RPBE on rescaled r2SCAN geometries run on Cu (Fm-3m), Cl-N pair (Cl on Cu's site and interstitial N), 108-atom host supercell (remark: not checked against measurements; only an order of magnitude, with no vibrational entropy) finished: log10 of the equilibrium pairing constant (the pairs' concentration over the product of the lone atoms', all per host atom, in dilute solution at 100 °C) = 4.4, log10 of the equilibrium pairing constant (the pairs' concentration over the product of the lone atoms', all per host atom, in dilute solution at 400 °C) = 2.9